First-principles data

At the optB88-vdW level, MoSi2-type Cr₂Al shows a density of states within about 0.2 eV of the Fermi energy of 0.865 states/eV per atom and an avg. Fermi velocity v_F of 2.709 10⁵ m/s.
At the r2SCAN level, NiGe₂ [No. 58] shows a theoretical band gap of 0.00 eV.
At the r2SCAN level, ordered Sn₀.₂Ge₀.₈ [No. 160] (uniaxially strained by -1.6% along [0001]) shows a density of states within about 0.2 eV of the Fermi energy of 0.031 states/eV per atom, an E(ε) − E(0) of 2.646 meV per atom and a uniaxial stress σ (positive in tension) of -2.107 GPa.
According to PBEsol, TiNb2Ir9 [P-3m1] has a density of states within about 0.4 eV of the Fermi energy of 0.489 states/eV per atom, a modulus of rigidity (Hill average) of 217.9 GPa, a Young's modulus E in the Hill approximation of 539.5 GPa, a highest phonon frequency at q = 0 for the cell used in the calculation of 251.3 1/cm, an energy relative to the composition-weighted average of TiIr₃ and NbIr₃ in their Pm3̄m forms of -10.23 meV per atom and an isotropic Poisson ratio (VRH) of 0.238.